DFT results

With r2SCAN+rVV10//rev-vdW-DF2, we obtain for NH2NH adsorbed on Ru(0001) precovered with 1.9 (Cp) per nm² (1.59 nm² cell) (remark: the same calculation in rev-vdW-DF2 missed its lab check on clean surfaces; the clean surface's cell may differ in width) a ΔE_ads relative to the clean surface (positive = weaker adsorption) of 0.33 eV.
Calculations on adsorbed HCl on Mo(110) with preadsorbed Cl at 8.9 atoms/nm² (1.12 nm² cell) with rev-vdW-DF2 (remark: this method missed its lab check on clean surfaces; an adsorbed state may be short-lived; it binds differently on the clean surface) yield a ΔE_ads relative to the clean surface (positive = weaker adsorption) of 0.17 eV.
With RPBE//rev-vdW-DF2, we obtain for HCOO adsorbed on the (111) face of rhodium already covered with 1.9 cyclopentadienyl ligands per square nanometer (1.57 nm² cell) (remark: the same calculation in rev-vdW-DF2 missed its lab check on clean surfaces; the clean surface's cell may differ in width) a ΔE_ads relative to the clean surface (positive = weaker adsorption) of -0.02 eV.
With r2SCAN+rVV10//rev-vdW-DF2, we obtain for Ni(iPr-dad)2 adsorbed on Al/Ni-terminated NiAl(110) precovered with 12.2 Al per nm² (1.64 nm² cell, iPr-dad: 1,4-diisopropyl-1,4-diazabutadiene) (remark: the same calculation in rev-vdW-DF2 missed its lab check on clean surfaces; it binds differently on the clean surface) a ΔE_ads relative to the clean surface (positive = weaker adsorption) of -0.02 eV.
Calculations on H₂ on acac-precovered Ir(111) (1.9 acac/nm²) (1.61 nm² cell, acac: acetylacetonate) with optB88-vdW//rev-vdW-DF2 (remark: the same calculation in rev-vdW-DF2 missed its lab check on clean surfaces; an adsorbed state may be short-lived; the clean surface's cell may differ in width) yield a ΔE_ads relative to the clean surface (positive = weaker adsorption) of -0.07 eV.